Simulation summary

formula, space group, case, functional, result
ZnCd4S3Se2, R3m, -, Stillinger-Weber (force field), lowest optical phonon at the zone centre (negative if imaginary) 47.79 cm⁻¹
InYO2S, P4mm, -, PBEsol, lowest optical phonon at the zone centre (negative if imaginary) 124.2 cm⁻¹; mean electronic relative permittivity 5.124; mean lattice thermal conductivity at 300 K 11.18 W/(m K); lattice thermal conductivity across the c axis at 300 K 12.76 W/(m K); lattice thermal conductivity along the c axis at 300 K 8.015 W/(m K); mean lattice thermal conductivity at 300 K with a single isotope of each element 11.21 W/(m K)
beta-tungsten, -, "(110) plane strained biaxially by +2.4%, remaining dimensions unchanged", PBEsol, lowest optical phonon at the zone centre (negative if imaginary) 88.91 cm⁻¹
SrCa3Te2S2, Cmmm, +1.5% biaxial strain in the (001) plane, r2SCAN, lowest optical phonon at the zone centre (negative if imaginary) -61.40 cm⁻¹; mean electronic relative permittivity 5.121; long-wavelength refractive index (mean over directions) 2.263
CsCaSCl, R3m, -, rVV10, lowest optical phonon at the zone centre (negative if imaginary) 74.54 cm⁻¹
Zn3MgS4, C2/m, at the lattice parameters of MgCd3S4, SevenNet-l3i5 (machine-learned potential), lowest optical phonon at the zone centre (negative if imaginary) -80.75 cm⁻¹
Zr2SrBaO6, Imm2, -, HSE06, lowest optical phonon at the zone centre (negative if imaginary) 18.03 cm⁻¹
Sn2Ir4Cu3, P-3m1, -, PBEsol, lowest optical phonon at the zone centre (negative if imaginary) 56.08 cm⁻¹